Task: estimate the PBE0-D3(BJ)//ωB97X-D3(BJ) result for the gas-phase ion-pair formation e⁻ + Ru(CO)(tBu-dad) → Ru(CO)⁺ + tBu-dad⁻ + e⁻ (tBu-dad: 1,4-di-tert-butyl-1,4-diazabutadiene) (remark: not checked against measurements; a ground state's spin is unsure).
Answer: thermochemical threshold at 0 K 10.05 eV

Q: What does rev-vdW-DF2//r²SCAN+rVV10 give for the reaction O-SiMe3* + WF6 → O-WF5* + SiMe3F (inhibitor's displacement; following O-H* + SiMe3(NMe2) → O-SiMe3* + HNMe2; the grafted Si is bonded to one O of the surface) on hydroxylated α-Al2O3(0001) with 15.3 bridging OH/nm² (1.37 nm² cell) (remark: not checked against measurements)?
A: The adsorption energy before reaction, E(adsorbed) − E(separated) is -0.33 eV and the reaction energy at the most stable site found, from separated reactants to separated products is -0.99 eV.

Q: What does r²SCAN give for Pd_Al in cubic ordered In0.25Al0.75As (space group No. 215) (an ordered alloy) (remark: this charge state isn't settled)?
A: The minimum Pd–As interatomic distance in charge state -1 is 2.48 angstrom and the off-center displacement of Pd (charge state -1) is 0.05 angstrom.

Q: What does DD-r²SCAN give for W_Hf in ferroelectric orthorhombic hafnium dioxide (net spin 2 μB at charge 0 and 3 μB at charge -1)?
A: The acceptor ionization energy (0/1-) is 5.19 eV and the E_CBM - E(0/1-) is 1.68 eV.

Task: estimate the r²SCAN ΔSCF result for the (F_N + In_Ga) complex in wurtzite gallium(III) nitride (charge 0, atom: In with 3 N at 2.17 to 2.19 Å, 1 F at 2.74 Å and 1 Ga at 2.80 Å, part of the defect) (remark: such values missed their lab check, which had only other elements).
Answer: In 3d core-level binding energy shift relative to substitutional In on the Ga site in charge state 0 -0.50 eV, initial-state component of the In 3d XPS chemical shift, referenced to indium substituting for gallium in the 0 charge state -0.16 eV and In 3d XPS shift due to final-state effects (referenced to indium substituting for gallium in the 0 charge state) -0.34 eV

Task: estimate the r²SCAN+rVV10 result for tetragonal (P42/nmc) Hf0.25Zr0.75O2:La with La at a cation-site fraction of 12.5% and compensating V_O at an O-site fraction of 3.12% (stress-free, one quasi-random Zr21Hf7La4O62 cell) (remark: not checked against measurements; the tetragonal cell is distorted, and is tetragonal only on average).
Answer: mean optical dielectric constant 4.92

Q: What does r²SCAN ΔSCF on r²SCAN+rVV10 geometries give for a Ti atom (in C6H18N3Ti; bonded to 3 N, and to 2 N of the surface) of the adsorbed product of the step Ti(NMe2)4 → Ti(NMe2)3* + NMe2* on clean AlN(10-10) (coverage 1.08 per nm²) (remark: not checked against measurements; the product may have lower forms; less sure, as electrons probably drifted into a level that the hole pulls down; less sure for a transition metal in a compound)?
A: The core-level Ti 2p3/2 binding-energy shift (relative to Ti bonded to 4 N in gaseous Ti(NMe2)4) is 0.83 eV and the final-state (screening) part of the Ti 2p3/2 shift (relative to Ti bonded to 4 N in gaseous Ti(NMe2)4) is -1.54 eV.

Q: What does HSE06-D3(BJ) on r²SCAN+rVV10 geometries give for an antiparallel bilayer of GaSe-type AlTe midway between AbbA BaaB and AbbA CbbC stacking (sites lettered from the bottom, anions in capitals) (remark: not checked against measurements; sensitive to the layer spacing, which this method didn't relax)?
A: The ΔE relative to AbbA BaaB stacking is 26.06 meV per unit cell.